DFT results

Mg$_{5}$Sn$_{2}$O$_{7}$ (C2/m) | r2SCAN (remark: doubtful) | hole mass (harmonic mean over directions): 1.028 m_e
InGaSe$_{2}$ (P3m1), +3% uniaxial deformation along [11-20], cell otherwise fixed | r2SCAN+rVV10 | hole mass (harmonic mean over directions): 0.188 m_e